Simulation summary

Task: estimate the GGA-PBEsol result for layered hexagonal (held flat) GaN with La on 25% of the cation sites (stress-free, one quasi-random Ga36La12N48 cell) (remark: not checked against measurements).
Answer: a lattice parameter 3.529 Å and c 5.034 Å

Task: estimate the r2SCAN+rVV10 result for the reaction O-H* + SiMe(OMe)3 → O-SiMe(OMe)2* + MeOH (first ligand exchange) on hydroxylated (101) surface of α-cristobalite SiO₂, 4.9 OH nm⁻², all single silanols (slab model with a 1.63 nm² lateral cell) (remark: not checked against measurements).
Answer: adsorption energy before reaction (negative if bound) -1.08 eV, reaction energy from separated reactants to separated products -0.72 eV, reaction energy from separated reactants to separated products, best site found -0.82 eV, reaction energy from separated reactants to adsorbed products, before desorption -1.08 eV and energy of desorption of the gaseous product 0.36 eV

Task: estimate the transition-state theory on optB88-vdW//r2SCAN+rVV10 result for tetrakis(dimethylamido)hafnium adsorbed on a full inhibitor layer of butylamine (bound by BuNH2 → C4H10N* + ½ H2; 6.1 per nm²), less one molecule per cell, on clean Cu(111) surface (supercell area 1.48 nm², p_gas = 10 Pa) (remark: not checked against measurements; with estimated vibrations).
Answer: log10 of the fractional coverage of physisorbed or chemisorbed intact molecules in equilibrium with the gas at 250 °C, not counting reactions -7.8

Q: What does GGA-PBEsol give for the band of the antisymmetric N-H stretch of NH2 bonded to Si (one mode per cell) at the reacting site before the step N-HfCl3* + NH3 → N-HfCl2(NH2)* + HCl (earlier: HfCl4 binds at N-H and loses Cl as HCl) on (0001) face of beta-Si₃N₄ carrying 6.0 NH₂ sites and 6.0 NH sites per nm² (computational cell 1.5 nm² in area)?
A: The average bond length for the stretching mode is 1.019 Å.